DFT results

| Formula | Space group | measured | Method | Remark | low-frequency dielectric constant |
|---|---|---|---|---|---|
| Ag2AlGaO4 | P2/m | - | GGA-PBEsol | doubtful | 11.1 |
| Si₂GeO₆ | C2, No. 5 | - | GGA-PBEsol | - | 5.2 |
| AgCsO₂ | Pmmm, No. 47 | - | GGA-PBEsol | doubtful | 10.2 |
| VAlMg₂O₆ | R3, No. 146 | - | GGA-PBEsol | - | 17.2 |
| SnPbS₃ | Cmcm, No. 63 | - | GGA-PBEsol | doubtful | 32.5 |
| Ba2BiCl | R-3m | - | GGA-PBEsol | doubtful | 21.3 |
| Al₆SbAs₅ | R3, No. 146 | - | GGA-PBEsol | - | 12.0 |
| NbIrPb | F-43m | - | GGA-PBEsol | doubtful | 34.5 |
| AlScMgTe₄ | I4̄, No. 82 | - | GGA-PBEsol | - | 10.5 |
| Al₃Ga₂As₄Sb | Imm2, No. 44 | - | GGA-PBEsol | doubtful | 14.3 |
| monoclinic KO₃Cl | - | static permittivity = 5.1 (293 K) | GGA-PBEsol | - | 5.1 |
| AgSrTeBr | P4/nmm, No. 129 | - | GGA-PBEsol | doubtful | 17.0 |